{"compound": "the gas-phase ion-pair formation e⁻ + SbO2Cl → SbOCl⁺ + O⁻ + e⁻", "method": "r2SCAN-D4//ωB97X-D3(BJ)", "remark": "not checked against measurements", "thermochemical reaction threshold ΔE(0 K) [eV]": 10.73}
{"compound": "indium nitride (InN)", "space_group": "P6_3mc", "system": "(0001) Shockley partial with b = 1/3⟨1-100⟩ and 30° character, Burgers vector 1/3⟨1-100⟩, line along ⟨11-20⟩, glide plane (0001), core structure: glide set, unreconstructed, dipole array with cores 17 Å apart", "method": "DFT-r2SCAN", "remark": "not checked against measurements; the cell has little or no gap, so it may not be converged", "mean core energy of the In and N cores for a core radius of one Burgers vector [eV/Å]": 0.282, "average line energy of the In- and N-terminated dislocation cores, sum of core, elastic strain and fault terms [eV/Å]": 0.546}
{"compound": "zinc-blende BP", "space_group": "F-43m", "system": "W on B's site, charge +1, 2 unpaired electrons, no free-carrier scattering", "method": "r2SCAN + T-matrix and Boltzmann transport", "remark": "this method missed its lab check on dopants that give free carriers; leaves out scattering by the defect's spin or reorientation; rough, as it's largely extrapolated to long waves", "lattice thermal conductivity (LTC) with 1 × 10^21 defects/cm^3 at room temperature [W/m-K]": 26.1}
{"compound": "Al7InN8", "space_group": "Cm", "system": "calcium substituting for indium (Ca(In)), ordered alloy, chemical potentials referenced to the elemental phases", "method": "rev-vdW-DF2 with HSE06 band edges", "remark": "not checked against measurements", "E_form (EF at midgap) [eV]": -0.27, "favoured charge state with the Fermi energy at the middle of the band gap [e]": -1}